Calculated properties

| Crystal | Case | Functional | Remark | Result |
|---|---|---|---|---|
| w-CuI with a 180° domain wall on (31-40) | an IDB* broken by a kink at every 3.5 cells, which steps forward by shifting these kinks along | PBEsol | not checked against measurements; a lower form on the path isn't counted | domain-wall energy 14.9 mJ/m²; domain-wall migration barrier per unit area 41.3 mJ/m² |
| w-MgTe with a 180° domain wall on (10-10) | IDB* running along the zigzag direction | r²SCAN | not checked against measurements | domain-wall energy 65.2 mJ/m²; domain-wall migration barrier per unit area 160.2 mJ/m²; change in polarization across the domain wall 86.9 μC cm⁻² |
| w-CuBr with a 180° domain wall on (11-20) | armchair-oriented inversion boundary | r2SCAN+rVV10 | not checked against measurements; a lower form on the path isn't counted | domain-wall energy -19 mJ/m²; domain-wall migration barrier per unit area 38.2 mJ/m²; zero-barrier field for rigid domain-wall motion at 0 K 21 MV/cm |
| 180° domain wall on (110) in polar orthorhombic (Pca21) HfO2 | with the tetragonal pattern reversed and the polar layers shifted by half a cell | r2SCAN+rVV10 | not checked against measurements | domain-wall energy 790.9 mJ/m²; rigid-wall hopping barrier for one step, O staying in its cation tetrahedron 134.8 mJ/m²; ΔP across the wall (O staying in its cation tetrahedron) 108.0 μC cm⁻²; expansion perpendicular to the domain wall 1 pm |
| w-Al0.574Zn0.213Hf0.213N with a 180° domain wall on (10-10) | zigzag inversion domain boundary (IDB*), single random configuration of 216 sites | PBEsol on r2SCAN+rVV10 geometries | not checked against measurements | domain-wall energy 186 mJ/m²; mean DW migration barrier, planar wall, per step 257 mJ/m² |
| the 180° domain wall on (11-20) in wurtzite ZnS | the armchair inversion boundary | PBEsol | not checked against measurements | domain-wall energy 182.9 mJ/m²; domain-wall migration barrier per unit area 138.5 mJ/m²; change in polarization across the domain wall 129.0 μC cm⁻² |
| 180° domain wall on (010) in polar orthorhombic (Pca21) Hf0.5Zr0.5O2 | with the tetragonal pattern reversed and the polar layers in register, which is locally Pbca, cations ordered in planes that alternate along c, at -1% biaxial strain across the polar axis | r2SCAN+rVV10 | not checked against measurements | domain-wall energy -50.1 mJ/m²; energy barrier for rigid translation of the entire wall by one step, O crossing the cation plane 198.3 mJ/m²; change in polarization across the wall, with oxygen crossing the cation plane 132.9 μC cm⁻²; expansion perpendicular to the domain wall -3 pm |
| the 180° domain wall on (31-40) in wurtzite ZnO | an IDB* with a kink every 3½ cells, whose step moves those kinks | r²SCAN | not checked against measurements | domain-wall energy 185.1 mJ/m²; domain-wall migration barrier per unit area 64.1 mJ/m²; change in polarization across the domain wall 169.3 μC cm⁻² |
| w-Al0.417Ga0.583N with a 180° domain wall on (11-20) | armchair domain wall, single random-alloy snapshot (240 sites) | r2SCAN+rVV10 | not checked against measurements | domain-wall energy 360 mJ/m²; mean DW migration barrier, planar wall, per step 333 mJ/m² |
| w-Al0.500Sc0.250Y0.250N with a 180° domain wall on (10-10) | zigzag inversion domain boundary (IDB*), single random configuration of 216 sites | LDA on r2SCAN+rVV10 geometries | not checked against measurements | domain-wall energy 148 mJ/m²; mean DW migration barrier, planar wall, per step 212 mJ/m² |
| w-Al0.833Gd0.167N with a 180° domain wall on (11-20) | armchair domain wall, single random-alloy snapshot (240 sites) | LDA on r2SCAN+rVV10 geometries | not checked against measurements | domain-wall energy 252 mJ/m² |
| w-GaN with a 180° domain wall on (31-40) | IDB* wall with one kink per 3.5 unit cells, moving by kink propagation, +2% biaxial strain in the basal plane | r2SCAN+rVV10 | not checked against measurements | domain-wall energy 337 mJ/m²; domain-wall migration barrier per unit area 132.2 mJ/m²; zero-barrier field for rigid domain-wall motion at 0 K 24 MV/cm; change in polarization across the domain wall 253.5 μC cm⁻² |
| (100) 180° DW in the tetragonal phase of PbTiO3 | with a and b clamped to SrTiO3 | r2SCAN+rVV10 | not checked against measurements | domain-wall energy 177.4 mJ/m²; domain-wall migration barrier per unit area 83.3 mJ/m²; change in polarization across the domain wall 180.6 μC cm⁻²; expansion perpendicular to the domain wall -1 pm; largest Bloch-like polar displacement in the wall 0.250 Å |
| the 180° domain wall on (010) in polar orthorhombic (Pca21) Hf0.500Zr0.500O2 | with the tetragonal pattern kept and the polar layers in register, one random arrangement of 216 sites | r2SCAN on r2SCAN+rVV10 geometries | not checked against measurements | domain-wall energy 344 mJ/m²; mean barrier for the wall to move one step, held flat (with oxygen staying in its cation tetrahedron) 45 mJ/m² |
| the 180° domain wall on (010) in polar orthorhombic (Pca21) ZrO2 | with the tetragonal pattern reversed and the polar layers shifted by half a cell, at +1% biaxial strain across the polar axis | r²SCAN | not checked against measurements | domain-wall energy 243.6 mJ/m²; rigid-wall hopping barrier for one step, O staying in its cation tetrahedron 474.9 mJ/m²; ΔP across the wall (O staying in its cation tetrahedron) 94.6 μC cm⁻² |
| 180° domain wall lying on (10-10) in R3c LiTaO3 | the X wall | LDA on r2SCAN+rVV10 geometries | not checked against measurements; the cell's two walls differ | domain-wall energy 75.4 mJ/m²; domain-wall migration barrier per unit area 15.1 mJ/m² |